DFT results

According to LAK with a full core hole on r²SCAN geometries, an O atom (neighbours Zn at 1.83 Å (which has 3 O), Ga at 1.85 Å (4 O), Ga at 2.15 Å (5 O)) in underdense amorphous InGaZnO₄ of density 4.75 g/cm³ (defect-free, quenched sample 8, 1 eV broadening, energy scale calibrated to ZnO's measured peak) (remark: not checked against measurements; a learned potential made the glass) has a peak cross-section of the O K-edge absorption (1st of 4 peaks) of 0.93 Mb, a peak cross-section of the O K-edge absorption (2nd of 4 peaks) of 0.66 Mb, a peak cross-section of the O K-edge absorption (3rd of 4 peaks) of 0.71 Mb and a peak cross-section of the O K-edge absorption (4th of 4 peaks) of 0.46 Mb.

At the r²SCAN with half a core hole level, an O atom (of a hydroxyl; neighbours Ga at 1.85 Å (which has 4 O), Zn at 1.97 Å (4 O); H at 0.984 Å; 0.98 Å from the defect) at interstitial H (charge +1; as a hydroxyl; nearest metals Ga at 2.4 Å, Zn at 2.5 Å, Ga at 2.6 Å, Zn at 3.1 Å and Zn at 3.1 Å) in amorphous Ga-Zn-O with Ga:Zn = 1:1 (1 eV broadening, energy scale calibrated to ZnO's measured peak) (remark: such values missed their lab check; a learned potential made the glass; includes a lasting rearrangement of the glass) shows an onset of the O K-edge absorption (where the cross-section reaches 0.25 Mb) of 533.90 eV, a centroid of the O K-edge absorption (over 528 to 548 eV) of 540.53 eV and a peak energy of the O K-edge absorption (the only peak) of 539.5 eV.